Crystal; Symmetry; System; Functional; Remark; Result
amorphous In-Ga-Zn oxide (In:Ga:Zn = 3:2:1); -; O atom (bonded to 4 In at 2.18 to 2.23 Å), defect-free, quenched sample 8; HSE06 on r²SCAN geometries; "such values missed their lab check; a learned potential made the glass"; ¹⁷O quadrupole coupling C_Q (eQV_zz/h) -2.07 MHz
hydroxylated m-ZrO2(-111) slab carrying 4.5 bridging OH groups per square nanometre; -; reaction O-H* + Zr(OMe)4 → O-Zr(OMe)3* + MeOH (first ligand exchange), 1.33 nm² cell; rev-vdW-DF2//r²SCAN+rVV10; "not checked against measurements; includes a rearrangement of the surface"; energy of adsorption of the unreacted species (exothermic taken as negative) -3.58 eV
outward fluorine transport at the WSi2(112) surface (tetragonal phase, Si termination); -; the most weakly bound atom of an adsorbed layer of 4.8 F atoms/nm² (4 per cell), with the others left on the surface, from its most stable site 2.15 to 4.3 Å deep to that up to 2.15 Å deep; rev-vdW-DF2; "not checked against measurements; metastable, as a structure with a displaced host atom lies lower"; "overall ΔE‡ (no ZPE correction) 1.00 eV; ΔE_ZPE (transition state minus initial state) -0.02 eV; preexponential factor A at 300 °C 8.1e+12 s⁻¹"
adsorbed Au monomer at a type-B step (triangular microfacet) on Ir(111); -; -; transition-state theory on PBEsol with r²SCAN+rVV10's prefactor; the same calculation in r2SCAN+rVV10 missed its lab check on barriers; "adatom jump rate per path on the terrace at 25 °C 1.2e+09 s⁻¹; adatom jump rate per path on the terrace at 100 °C 4.9e+09 s⁻¹; adatom jump rate per path on the terrace at 250 °C 2.4e+10 s⁻¹; adatom jump rate per path on the terrace at 400 °C 5.7e+10 s⁻¹"
amorphous oxide of Ga and Zn in the atomic ratio 1:5; -; "O atom (neighbours Ga at 1.88 Å (which has 4 O), Zn at 1.94 Å (4 O), Zn at 2.05 Å (4 O), Zn at 2.27 Å (4 O); 2.79 Å from the defect) at an O vacancy (charge +2; the missing O was bonded to 4 Zn; nearest metals Zn at 2.1 Å, Zn at 2.6 Å, Zn at 2.7 Å, Zn at 2.8 Å and Zn at 3.4 Å), 1 eV broadening, energy scale calibrated to ZnO's measured peak"; LAK with a full core hole on r²SCAN geometries; "such values missed their lab check; a learned potential made the glass"; oxygen K-edge absorption peak energy (5th of 5 peaks) 545.8 eV
wurtzite AlN; P63mc; K on Al's site, charge -2, atom: Al with 5 N at 1.92 to 2.19 Å, 4.6 Å from the defect; r²SCAN; -; "net Bader charge on Al in the ground state 2.42 e; change in Al Bader charge relative to the perfect crystal 0.02 e"
gaseous AlH(NH2)2; -; name: diamidohydridoaluminium; G0W0@ωB97X-D3(BJ)//ωB97X-D3(BJ); -; electron binding energy of occupied level 1, numbered downward from the highest with degenerate levels taken together 9.6 eV
polar o-HfO2 with 12.5% of the cations replaced by La and 3.12% of the O sites left vacant as compensation; -; (001) film at +2% biaxial strain, one quasi-random Hf28La4O62 cell, single domain, axis 1 the long one and 3 along the polarization as counted from fluorite; PBEsol; "not checked against measurements; the polar phase is strongly distorted"; out-of-plane d33,f of a substrate-clamped film -4.29 pm/V